Simulation summary

crystal & symmetry & system & functional & remark & result \\
\hline
Pd6SnBi2 & Cm & Ge substituting for Sn, 1 in 4 & optB88-vdW & doubtful: it includes the strain energy of another functional's geometry & substitution energy 0.34 eV \\
PtSSe & Pm & - & rVV10 & - & cell volume per atom 20.6 Å3/atom \\
Tl2SnF2Br2Cl2 & C2/m & - & r2SCAN+rVV10 & - & calculated density 5.731 g/cc; average nearest-neighbor distance 2.432 Å; unit-cell edge length a 9.046 Å; length of lattice vector b 9.801 Å; c-axis lattice parameter 6.803 Å; conventional unit cell angle β 130.1 ° \\
WPt4Cu3(100) & I4/mmm & 7.8 Å slab & DFT (r2SCAN) & - & surface energy σ 2.24 J/m² \\
Ta2MoZn & P4/mmm & - & r2SCAN+D3(BJ)-ATM+SOC & - & N(E) within ~0.4 eV of E_F 0.444 states/eV per atom \\
MoIr2 & Pnma & Ag substituting for Ir (Ag_Ir) (site 2 of 2), 1/16 substitution & hybrid DFT (HSE06) & - & N(E) within ~0.4 eV of E_F 0.449 states/eV per atom \\
CrPd4Au4(110) & I4/mmm & 11.9 Å slab & DFT (r2SCAN) & not the ground state & work function φ 5.07 eV \\
MgC5P2H16O9Cl2 & P-1 & - & HSE06+D3(BJ) & - & computed maximum bandgap in the neighbourhood of the Fermi energy 6.282 eV; computed E_gap (HOMO-LUMO) 6.282 eV \\
Cd3Hg2S4Te & Imm2 & neutral missing Hg atom (v_Hg) (next to 4 S), vs. pure elements, 30 atoms/cell & DFT (r2SCAN) & - & ΔE_f 2.73 eV \\
ScPtAg & P4/nmm & (100) surface, 8.7 Å film & DFT (r2SCAN) & - & average nearest-neighbor distance 2.692 Å; z_max − z_min of the slab's atomic positions 7.138 Å; separation of the closest pair of atoms 2.560 Å \\
RbK2OsO4 & I-4m2 & - & DFT (PBEsol) & - & magnetization M 0.12 μB per atom \\
La3Rh2In3 & C2/m & - & DFT (PBEsol) & - & computed energy gap 0.00 eV \\
Zn2SnSiN4 & Pmn2_1 & - & DFT (PBEsol) & - & incompressibility 177 GPa \\
wolframite-type MgMoO4 & - & - & PET-OMat-S (machine-learned potential) & - & incompressibility 126 GPa \\
MnGaGe(100) & I4/mmm & 7.8 Å slab & HSE12s & - & magnetization M 1.38 μB per atom \\
TaRuP & Pnma & neutral antisite P on the Ru sublattice (P_Ru), supercell of 24 atoms & DFT (r2SCAN) & - & N(E) within ~0.4 eV of E_F 0.421 states/eV per atom \\